Simulation summary

Crystal & System & Theory & Remark & Transition level below conduction band (0/-2) [eV] & Transition level above valence band (0/-2) [eV] \\
\hline
interstitial oxygen in amorphous indium gallium oxide (In:Ga = 1:1) & site hosting a peroxo group at defect charge 0, one O having Ga and In neighbors at 1.94 and 2.27 Å respectively, its partner two Ga at 1.89 and 2.07 Å & DD-PBE0 & a learned potential made the glass; not checked against measurements, and a related check on crystals missed; one site in one model & 1.02 & 2.55 \\